| Compound | Symmetry | Case | Theory | Remark | Result |
|---|---|---|---|---|---|
| NiCoW₂ | C2/m | (0 1 0) surface, film thickness 5.5 Å | HSE06 | doubtful: it includes the strain energy of another functional's geometry | surface energy σ 1.96 J m⁻² |
| BiAuPdPt | F4̄3m | neutral V_Bi center, 32-atom supercell, elemental reference states | TM | doubtful: it includes the strain energy of another functional's geometry | defect formation energy 1.70 eV |
| Ag₃AuPt₂ | P3̄m1 | Pb_Ag center, substitution level 1/18 | PBEsol | - | density of states within about 0.4 eV of the Fermi energy 0.411 states/eV per atom |
| Co₃Se₄O₁₀Cl₂ | C2/m | In_Co center (site 1 of 2), substitution level 1/6 | PBEsol+SOC | - | total magnetic moment per cell 13.99 Bohr magnetons; highest spin magnetic moment among all atomic sites 2.487 Bohr magnetons; max. abs. orbital moment on a single atom 0.257 Bohr magnetons |
| IrSr₃LiO₆ | R3̄c | - | HSE06 | - | highest spin magnetic moment among all atomic sites 1.047 Bohr magnetons |
| Fe₄ScP₂ | P4₂/mnm | - | r2SCAN | - | density of states within about 0.4 eV of the Fermi energy 0.727 states/eV per atom; spin polarisation in the vicinity of the Fermi level -16.90 %; highest spin magnetic moment among all atomic sites 1.912 Bohr magnetons |
| CuGeAsSe | R3m | - | r2SCAN | - | E_form -0.20 eV per atom |
| Sn₂MoNb₅ | P4̄m2 | vanadium substitutional on Nb (site 1 of 2), doped with 10% vanadium | r2SCAN+D3(BJ)-ATM | - | density of states within about 0.4 eV of the Fermi energy 0.952 states/eV per atom |